Computed values

Compound & Symmetry & Theory & Result \\
\hline
BaEuZn$_{2}$O$_{2}$Se$_{2}$ & P3m1 & DFT (r2SCAN) & d$_{NN}$(Zn–O) 1.90 Å; d$_{NN}$(Eu–O) 2.43 Å; d$_{NN}$(Ba–O) 2.51 Å; d$_{NN}$(Zn–Se) 2.51 Å \\
ZrZn$_{3}$ intermetallic & Pmmn & DFT (r2SCAN) & Zn–Zn nearest-neighbor distance 2.56 Å; d$_{NN}$(Zr–Zn) 2.85 Å \\